An O atom (bonded to 2 In and 1 Ga; 3.02 Å from the defect) at an O vacancy holding one H (charge -1; as H on metal; the missing O was bonded to 2 In, 1 Ga and 1 Zn; nearest metals Zn at 1.9 Å, In at 2.3 Å, In at 2.3 Å, Ga at 2.5 Å and In at 3.4 Å) in a-In–Ga–Zn–O with cation ratio In:Ga:Zn = 1:2:1 was studied in r2SCAN (remark: not checked against measurements; a learned potential made the glass; it may ionize in a larger cell; metals trap two of the electrons, and in HSE06 such forms are almost never as stable as charge +1; without the cell's charged background, about 0.2 eV higher per unit of positive charge; with the core hole its sign may differ), where its initial-state O 1s binding-energy shift (relative to its element's mean in the defect-free film) equals -0.52 eV and its initial-state O 1s binding-energy shift (relative to the same atom without the defect) equals -0.26 eV.